Crystal & Space group & Case & Theory & Remark & Result \\
\hline
rock salt TiC & Fm$\bar{3}$m & F$_\text{C}$ center & RPBE & not checked against measurements & relaxation volume ΔV$_{rel}$ 3.9 Å³; biaxial strain coefficient of the formation energy, (001) plane, tensile strain positive -89 meV/%; strain coefficient of the formation energy for uniaxial stress along [100], tension positive -36 meV/% \\
dissociation of adsorbed Mo(OH)Cl$_{4}$ into adsorbed MoOCl$_{4}$ and H on Mo(321) & - & - & rev-vdW-DF2 & - & breaking O-H bond distance at the TS 1.26 angstrom; abs(ν$_{imag}$) at the TS, rigid slab 1523 cm^-1; net Bader charge of the adsorbate at the transition state -2.00 e; ZPE correction to the forward barrier -0.21 eV \\
AlCl3 adsorbate on a bare m-WO3(001) slab & - & non-dissociative adsorption, θ = 0.92 nm⁻² & rev-vdW-DF2//r2SCAN+rVV10 & not checked against measurements & E(adsorbate/surface) − E(surface) − ½E(Al$_{2}$Cl$_{6}$) -1.13 eV \\
H:Si(110) surface & - & reaction CH3(g) + H* → CH4(g) (abstraction by a radical) at a surface Si atom, 1.25 nm² cell & HSE06-D3(BJ)//r2SCAN+rVV10 & not checked against measurements & energy change on reactant adsorption (adsorbed minus separated) -0.13 eV; ΔE from infinitely separated reactants to infinitely separated products -1.31 eV; net energy change for adsorption plus surface reaction, starting from separated reactants and excluding product desorption -1.44 eV; E$_{des}$ of the gas-phase product 0.13 eV \\
5L WS$_{2}$ (AbA/CaC/AbA/CaC/AbA stacking) & - & sites lettered from the bottom, anions in capitals & rev-vdW-DF2 with spin-orbit coupling & not checked against measurements & CBM at 0.53 of Γ→K vs. vacuum (top surface) -4.427 eV; contribution of layer 1 from the bottom to the conduction band minimum 8 %; contribution of layer 2 from the bottom to the conduction band minimum 29 %; contribution of layer 3 from the bottom to the conduction band minimum 26 %; contribution of layer 4 from the bottom to the conduction band minimum 29 %; contribution of layer 5 from the bottom to the conduction band minimum 8 % \\
ionizing collision of an electron with a free RhClBr$_{2}$ molecule producing RhClBr + Br⁺ + 2e & - & - & ωB97M-V//ωB97X-D3(BJ) & not checked against measurements; a ground state's spin is unsure & 0 K thermochemical threshold energy 13.21 eV \\
Cu & Fm$\bar{3}$m & cleavage fracture on a (111) plane decorated with Sc_Cu substitutional defects, 4.52 Sc per nm² or 1 per 4 primitive cells of the plane, neutral cell, cut between atomic planes 2.06 Å apart & r2SCAN+rVV10 on r2SCAN geometries & not checked against measurements & change in the work of rigid separation from the pure host value, per scandium atom -0.40 eV; maximum traction under rigid separation (estimated at the r2SCAN peak-traction opening) 21.6 GPa; peak traction change Δσ$_{max}$/σ$_{max}$,0 relative to the pure crystal (estimated at the r²SCAN peak opening) -10.1 % \\
amorphous phase of In-Ga-Zn-O with 1:1:2 cation stoichiometry & - & Ga atom (neighbours O at 1.80, 1.81, 1.86 and 1.94 Å; nearest metal Zn at 3.16 Å; 2.41 Å from the defect) at interstitial H (charge +1; as a hydroxyl; nearest metals Ga at 2.4 Å, Zn at 2.5 Å, Zn at 2.6 Å, Zn at 2.8 Å and Ga at 2.9 Å) & HSE06 ΔSCF on r2SCAN geometries & not checked against measurements; a learned potential made the glass; without the cell's charged background, about 0.2 eV higher per unit of positive charge & E$_{B}$(Ga 2p) − ⟨E$_{B}$(Ga 2p, defect-free film)⟩ 0.23 eV \\
a 6-atom Rh cluster on α-cristobalite SiO2(101) with 4.9 Cl per nm² & - & lowest form found, unreacted with the surface & HSE06+D3(BJ)//r2SCAN+rVV10 & the same calculation in r2SCAN+rVV10 missed its lab check; may include a change of the surface itself; an atom lies within the surface; rests on an intact structure that is metastable against reacting with the surface & E$_{b}$ = [n E$_{adatom}$/slab − E$_{cluster}$/slab − (n − 1) E$_{slab}$]/n 1.32 eV; binding energy per atom relative to free atoms (positive = bound) 2.55 eV; energy required to break up into separate 4- and 2-atom clusters on the surface 3.14 eV \\
Cl-covered Si(001)-2×1, with one Ge atom just under the site & - & reaction SiCl2(g) + Cl* → SiCl3* (insertion in a surface bond) at a surface Si atom, 2.36 nm² cell & HSE06-D3(BJ)//r2SCAN+rVV10 & not checked against measurements & barrier height referenced to the adsorbed state 0.32 eV; transition-state energy relative to the separated reactants -0.05 eV; barrier for the reverse reaction 1.71 eV; overall barrier height, largest energy difference between any state and a later, higher one 0.32 eV \\
brookite TiO$_{2}$(010) (Pbca, free-standing slab, 3 cation layers) & - & indexed on a 9.2 × 5.4 × 5.1 Å cell, bare & r2SCAN+rVV10 & not checked against measurements; the k-mesh can miss a band edge & χ (bulk CBM, two-surface average) 4.61 eV \\
bare rutile SnO2(110) & - & ligand transfer O* + SOCl2 → O-SOCl* + Cl*, which hands Cl to a top Sn atom (originally bonded to 5 O), 1.29 nm² cell & rev-vdW-DF2//r2SCAN+rVV10 & not checked against measurements; a barrierless path may exist; a lower path may exist; sensitive to the slab's thickness & E(TS) − E(adsorbed state) 0.03 eV; transition-state energy relative to the separated reactants -0.85 eV; reverse activation barrier, E$_{a}$,rev 1.49 eV \\